{"compound": "LaPrSc2Pt4Ge4", "space_group": "C2/m", "method": "SOGGA11", "remark": "doubtful: it includes the strain energy of another functional's geometry", "mixing enthalpy with respect to P-3m1 LaScPt2Ge2 and P-3m1 PrScPt2Ge2 [meV atom⁻¹]": -0.049}
{"compound": "Au2Al", "system": "thin film exposing the (110) face, thickness ≈ 8 Å, Ga substituted for the outermost Al", "method": "vdW-DF3-opt2", "WF [eV]": 4.86}
{"compound": "GaBP2", "space_group": "Pm", "system": "neutral Ga interstitial, 24-atom simulation cell, with respect to the elemental phases", "method": "LDA", "remark": "doubtful: it includes the strain energy of another functional's geometry", "formation enthalpy [eV]": 3.95}
{"compound": "PtNi2Cu3Al6", "space_group": "I4mm", "system": "In replacing Al (next to 6 Al, 2 Cu, 4 Ni and 2 Pt), doped with 8.33% indium", "method": "PBEsol", "density of electronic states g(E) within roughly 0.4 eV on either side of the Fermi level [states/eV per atom]": 0.252}
{"compound": "CaCu3Sn4O12", "space_group": "Im-3", "system": "neutral Sn vacancy defect, 40-atom simulation cell, with respect to the elemental phases", "method": "r²SCAN", "remark": "doubtful", "formation enthalpy [eV]": 8.06}
{"compound": "ZrTi2Sn2Se10", "system": "Ga replacing Sn in a sheet, substitution level 1/6", "method": "r²SCAN", "WF [eV]": 6.02}
{"compound": "Mg2Au3Bi", "space_group": "P4/mmm", "system": "(101)-oriented surface, 12.7 Å thin film", "method": "OFR2", "WF [eV]": 3.79}
{"compound": "CrIr2", "space_group": "P-62m", "system": "(10-10)-oriented surface, 12.4 Å thin film", "method": "PBEsol", "nearest-neighbor distance averaged over all atoms [Å]": 2.515, "film thickness (nucleus to nucleus) [Å]": 10.44, "minimum atomic pair distance r_min [Å]": 2.472}
{"compound": "HfTaW2C4", "space_group": "P-1", "method": "r²SCAN", "atomic volume [Å³ per atom]": 11.0}
{"compound": "Rb2NiCl5", "space_group": "I4mm", "method": "HISS", "computed energy band gap [eV]": 2.01}
{"compound": "Sc4RhPd3", "space_group": "P4/mmm", "system": "(110) surface, 11.3 Å film", "method": "LDA", "WF [eV]": 3.43}
{"compound": "TiAgAuGa", "space_group": "P4/nmm", "method": "MACE-MPA-0 (machine-learned potential)", "atomic volume [Å³ per atom]": 17.0}
{"compound": "Co2GaGe2", "space_group": "P-3m1", "system": "(0001)-oriented surface, 9.4 Å thin film", "method": "MACE-MPA-0 (machine-learned potential)", "E_surf [J/m²]": 0.98}
{"compound": "manganese metal", "space_group": "R-3m", "system": "(10-11)-oriented surface, 10.6 Å thin film", "method": "MEAM (force field)", "E_surf [J/m²]": 1.38}
{"compound": "VCr8", "space_group": "I4/mmm", "system": "(100) surface, 8.5 Å film", "method": "PBEsol", "remark": "doubtful: a missing or small moment may come from starting with too little spin, or none", "density of electronic states g(E) within roughly 0.2 eV on either side of the Fermi level [states/eV per atom]": 1.071}
{"compound": "HfTiMoSi6", "space_group": "P2", "system": "neutral Si-on-Ti antisite, periodic cell with 36 atoms", "method": "HSE06", "density of electronic states g(E) within roughly 0.4 eV on either side of the Fermi level [states/eV per atom]": 0.248}
{"compound": "BaPdS2", "space_group": "Cmcm", "system": "(110) surface, 17.0 Å film", "method": "AM05", "computed lowest direct band-gap energy E_dir [eV]": 0.400}
{"compound": "pseudolyonsite (copper(II) orthovanadate)", "system": "Ag replacing Cu (site 2 of 2), substitution level 1/6", "method": "PBEsol0", "remark": "not the ground state", "computed energy separation between the highest filled and lowest empty states [eV]": 2.691, "M_tot per cell [Bohr magnetons]": 4, "highest spin moment of any atom [Bohr magnetons]": 0.734}
{"compound": "BaMgAu", "space_group": "P-6m2", "system": "neutral C at an interstitial site, periodic cell with 24 atoms", "method": "HISS", "density of electronic states g(E) within roughly 0.4 eV on either side of the Fermi level [states/eV per atom]": 0.527}
{"compound": "Sc5SbSe5", "space_group": "C2/m", "system": "(100)-oriented surface, 17.3 Å thin film", "method": "HSE06", "computed energy band gap [eV]": 0.00}
{"compound": "zinc metagermanate", "space_group": "Pnma", "system": "Mg replacing Ge, substitution level 1/8", "method": "r²SCAN", "substitution energy E_sub [eV]": 1.36}
{"compound": "Y5Zr3N8", "space_group": "R-3m", "system": "neutral Y vacancy defect (site 1 of 3), 32-atom simulation cell, with respect to the elemental phases", "method": "PBEsol", "formation enthalpy [eV]": 5.49}
{"compound": "Cd3SSe2", "space_group": "P6_3mc", "system": "(10-10)-oriented surface, 3.7 Å thin film", "method": "HSEsol", "computed lowest direct band-gap energy E_dir [eV]": 2.608}
{"compound": "hilgardite-1A (Ca2H2B5O10Cl)", "system": "neutral H vacancy defect (site 1 of 2), periodic cell with 40 atoms", "method": "PBEsol+SOC", "M_tot per cell [Bohr magnetons]": 1, "highest spin moment of any atom [Bohr magnetons]": 0.454, "max. abs. orbital moment on a single atom [Bohr magnetons]": 0.010}